[PBEsol] intermetallic TiWRu3Co3 (space group P4mm, no. 99), Zr replacing Ti (Zr_{Ti}), 1 in every 4 substituted: average DOS within approximately ±0.4 eV of the Fermi level = 1.119 states/eV per atom
[HSE06] intermetallic TaNbCu2Al2 (space group Amm2, no. 38), neutral Nb vacancy (V_{Nb}), 36-atom host supercell (remark: doubtful: the average over energy may be far from the value at the Fermi level itself, and can even change the other way): average DOS within approximately ±0.4 eV of the Fermi level = 0.405 states/eV per atom